Simulation summary

crystal; case; theory; remark; result
baddeleyite-type HfO2; F incorporated on the O sublattice next to H in an interstitial position, O site surrounded by 3 Hf atoms averaging 2.08 Å away, m_tot(q = +1) = 1 μB, m_tot(q = 0) = 0 μB, q = +1 not in its ground-state configuration; DD-r2SCAN; "one charge is never the lowest (negative U); one vibration describes it poorly; the host also self-traps holes; such values missed their lab check"; luminescence band width at 0 K for capture of a hole by the defect with charge 0 0.55 eV
4H-SiC; F incorporated on the C sublattice next to a Si monovacancy, on a hexagonal C lattice site and a quasi-cubic Si lattice site, total spin moment 1 μB in the 0 charge state and 0 μB in the -1 charge state; HSE06; such values missed their lab check; PL band width W(0 K) for electron capture by the 0 state 0.42 eV